{"compound": "Ta5Co (100)", "space_group": "Cmmm", "system": "thickness t = 9.1 Å", "method": "GGA-PBEsol", "surface formation energy [J m⁻²]": 2.50}
{"compound": "Ca6NbO8", "space_group": "I4/mmm", "method": "r²SCAN", "density of states N(E) averaged over approximately E_F ± 0.4 eV [states/eV per atom]": 0.403}
{"compound": "Rh7Pt2 (0001)", "space_group": "P-31m", "system": "thickness t = 6.6 Å", "method": "r²SCAN", "workfunction [eV]": 5.13}
{"compound": "SrMnTeO6", "space_group": "P312", "method": "TASK", "calculated max. energy gap near E_F [eV]": 2.224, "calculated E_gap (HOMO-LUMO) [eV]": 2.224}
{"compound": "CaAgP", "space_group": "P-62m", "method": "GGA-PBEsol", "maximum zone-centre vibrational frequency of the computational cell [cm-1]": 273.1}
{"compound": "ordered Sr0.5Ca0.5AgAs", "space_group": "P-3m1", "method": "GGA-PBEsol", "remark": "without LO-TO splitting", "highest optical phonon frequency at Γ [cm-1]": 203}
{"compound": "SrGaN", "space_group": "P4/nmm", "method": "mBEEF", "calculated energy gap [eV]": 0.00}
{"compound": "Sc2Ag2C (10-11)", "space_group": "R-3m", "system": "thickness t = 11.2 Å", "method": "r²SCAN", "density of states N(E) averaged over approximately E_F ± 0.2 eV [states/eV per atom]": 0.492}
{"compound": "Co2PtPd", "space_group": "P4/nmm", "method": "GGA-PBEsol", "cell volume per atom [Å^3/atom]": 12.8}
{"compound": "ordered Cd0.5Hg0.5S0.25Te0.75 (11-20)", "space_group": "R3m", "system": "thickness t = 11.2 Å", "method": "r²SCAN", "E_vac − E_VBM [eV]": 5.42}
{"compound": "Zr5AlPb2 (101)", "space_group": "I4/mcm", "system": "thickness t = 9.9 Å", "method": "r²SCAN+rVV10", "density of states N(E) averaged over approximately E_F ± 0.2 eV [states/eV per atom]": 0.991}
{"compound": "B20 NiSi", "space_group": "P2_13", "system": "point defect Au_Si, sublattice concentration 1/16", "method": "mBEEF", "remark": "doubtful: it includes the strain energy of another functional's geometry", "ΔE_sub [eV]": -0.46}
{"compound": "CaSn2S5", "space_group": "Pmmn", "system": "neutral S vacancy (4-fold site), 32-atom cell", "method": "TM", "calculated max. energy gap near E_F [eV]": 1.238, "calculated E_gap (HOMO-LUMO) [eV]": 1.238}
{"compound": "SrZnIn2Sn (100)", "space_group": "I4mm", "system": "thickness t = 7.1 Å", "method": "HSE", "remark": "doubtful: it includes the strain energy of another functional's geometry", "surface formation energy [J m⁻²]": 0.54}
{"compound": "Hf3Rh2PdGaAl2", "space_group": "Amm2", "system": "(010) surface, 12.4 Å film", "method": "GGA-PBEsol", "calculated energy gap [eV]": 0.00}
{"compound": "Sc4IrBi2", "space_group": "I4/mcm", "method": "GGA-PBEsol", "formation energy from the elements [eV atom⁻¹]": -0.78}
{"compound": "ZnAs2", "space_group": "P21/c", "system": "(001) surface, 7.8 Å film", "method": "PET-MAD-S 1.6+D3(BJ) (machine-learned potential)", "surface formation energy [J m⁻²]": 0.84}
{"compound": "BeInAlSe4", "space_group": "I-4", "system": "neutral Al-on-In antisite, 56-atom cell", "method": "GW (G0W0 from r²SCAN)", "calculated max. energy gap near E_F [eV]": 2.889, "calculated E_gap (HOMO-LUMO) [eV]": 2.889}
{"compound": "MgTi2Mo (110)", "space_group": "P4/mmm", "system": "thickness t = 11.4 Å", "method": "LDA", "density of states N(E) averaged over approximately E_F ± 0.2 eV [states/eV per atom]": 1.265}
{"compound": "PdPt2Si2", "space_group": "P4/mbm", "method": "LDA", "density of states N(E) averaged over approximately E_F ± 0.4 eV [states/eV per atom]": 0.181}
{"compound": "CdTiTeO6", "space_group": "P312", "method": "GGA-PBEsol", "formation energy from the elements [eV atom⁻¹]": -1.78}
{"compound": "BaCo2B2", "space_group": "I4/mmm", "system": "neutral C interstitial, 25-atom cell", "method": "HISS", "density of states N(E) averaged over approximately E_F ± 0.4 eV [states/eV per atom]": 0.246}
{"compound": "ordered In0.5Ga0.5P", "space_group": "Cm", "system": "neutral point defect In_i, 32-atom supercell, referenced to the pure elements", "method": "HSE", "remark": "doubtful: it includes the strain energy of another functional's geometry", "E_f [eV]": 4.48}
{"compound": "Sc2Ru12P7", "space_group": "P-6", "system": "neutral point defect Va_Sc (15-fold site), 42-atom supercell, referenced to the pure elements", "method": "SG4", "remark": "doubtful: it includes the strain energy of another functional's geometry", "E_f [eV]": 5.18}